DFT results

Q: What does PET-OMAD-S (machine-learned potential) give for Ge$_{5}$C (space group I$\bar{4}$m2)?
A: The volume per atom is 18.7 Å3/atom.

Q: What does PBEsol give for Zr$_{2}$N$_{2}$O (space group I4/mmm)?
A: The volume per atom is 17.6 Å3/atom.

Q: What does HSE12s give for CoRuAu$_{2}$ (space group I$\bar{4}$m2)?
A: The volume per atom is 15.8 Å3/atom.

Q: What does LDA give for Cs$_{3}$Ag$_{3}$P$_{2}$ (space group R$\bar{3}$m)?
A: The volume per atom is 29.2 Å3/atom.